compound	space group	theory	refractive index at long wavelengths	electronic permittivity	refractive index at 589 nm	birefringence at long wavelengths	birefringence at 589 nm	Abbe number
C14H18Cl3NO2S	P2_1	r²SCAN+rVV10 shifted to the HSE06 gap	1.70	2.88	1.72	0.079	0.086	38